| crystal | space group | theory | strongest infrared line [cm-1] | strongest infrared line's intensity [km/mol] | total infrared intensity [km/mol] | highest polar longitudinal frequency [cm-1] |
|---|---|---|---|---|---|---|
| TiVO3 | R3c | r²SCAN+U and HSE06 | 437 | 1998 | 7048 | 677 |
| Se3 Sr2 | C2/c | r²SCAN+rVV10 and r²SCAN | 73 | 206 | 933 | 218 |
| ludwigite (Mg₂FeO₂(BO₃)) | - | r²SCAN+U and HSE06 | 1223 | 1531 | 7195 | 1375 |
| ZnInGaSe2S2 | C2 | r²SCAN | 297 | 393 | 1782 | 355 |
| Ba3GeO5 | P4/ncc | r²SCAN | 705 | 1030 | 5564 | 769 |
| Li1 N2 U1 | I4₁/amd | r²SCAN and HSE06 | 455 | 4785 | 8206 | 747 |
| fergusonite samarium niobate | - | r²SCAN | 593 | 1609 | 6514 | 839 |
| Cu2 Mg1 O4 | I4₁/amd | r²SCAN | 619 | 2094 | 3408 | 744 |